Computed values

BaDy2S4 (Pnma) by r2SCAN+rVV10 => mean phonon frequency (Ba) 94 cm-1, mean phonon frequency (Dy) 108 cm-1, mean phonon frequency (S) 226 cm-1
monoclinic N₂O₄ (#14) by r2SCAN+rVV10 => mean phonon frequency (N) 858 cm-1, mean phonon frequency (O) 468 cm-1
orthorhombic Bi₃CoO₇ (#40) by r2SCAN+U => mean phonon frequency (Bi) 117 cm-1, mean phonon frequency (Co) 297 cm-1, mean phonon frequency (O) 388 cm-1
cubic YCu₆O₈Br (#225) by r²SCAN => mean phonon frequency 327 cm-1, Debye temperature of the mean phonon frequency 627 K, widest phonon gap 12 cm-1, zero point energy 60.8 meV/atom, isochoric specific heat at 298 K 0.466 J/(g K)
Ag6SbAsS6 (R3) by r²SCAN => mean phonon frequency (Ag) 65 cm-1, mean phonon frequency (Sb) 116 cm-1, mean phonon frequency (As) 162 cm-1, mean phonon frequency (S) 236 cm-1
triclinic MgGa₂TeSe₃ (#1) by r2SCAN+rVV10 => mean phonon frequency (Mg) 240 cm-1, mean phonon frequency (Ga) 173 cm-1, mean phonon frequency (Te) 109 cm-1, mean phonon frequency (Se) 145 cm-1
rhombohedral KLi₃B₄O₈ (#148) by r²SCAN => mean phonon frequency (K) 139 cm-1, mean phonon frequency (Li) 393 cm-1, mean phonon frequency (B) 889 cm-1, mean phonon frequency (O) 553 cm-1
Cs2Mn3Se4 (Ibam) by r2SCAN+rVV10 => mean phonon frequency (Cs) 59 cm-1, mean phonon frequency (Mn) 169 cm-1, mean phonon frequency (Se) 132 cm-1
rhombohedral BaSrNF (#160) by r²SCAN => mean phonon frequency (Ba) 101 cm-1, mean phonon frequency (Sr) 131 cm-1, mean phonon frequency (N) 321 cm-1, mean phonon frequency (F) 158 cm-1
orthorhombic Rb₂Ni₃S₄ (#69) by r²SCAN => mean phonon frequency (Rb) 72 cm-1, mean phonon frequency (Ni) 207 cm-1, mean phonon frequency (S) 261 cm-1
orthorhombic C₁₂H₁₆N₆Zn (#70) by r2SCAN+rVV10 => mean phonon frequency (Zn) 180 cm-1, mean phonon frequency (C) 834 cm-1, mean phonon frequency (N) 610 cm-1, mean phonon frequency (H) 1658 cm-1
tetragonal LaPtGe (#109) by r²SCAN => mean phonon frequency (La) 90 cm-1, mean phonon frequency (Pt) 87 cm-1, mean phonon frequency (Ge) 161 cm-1